Calculated properties

Calculations on a Hf atom (bonded to 4 N, and to O of the surface) of intact adsorbed Hf(NMe2)4 on OH-terminated amorphous HfO2 (6.7 OH nm⁻²) (surface coverage 0.84 nm⁻²) with HSE06 ΔSCF on r2SCAN+rVV10 geometries (remark: its lab check passed, but had no case like this; one small patch, and a learned potential made the glass; its calibration, in a metal, may not carry over; at best metastable, as a reacted form is lower; a bond of the surface opens; less sure for a transition metal in a compound) yield a core-level Hf 4f7/2 binding energy (from the vacuum level of the adsorbate-free surface, calibrated to one measured line) of 20.11 eV.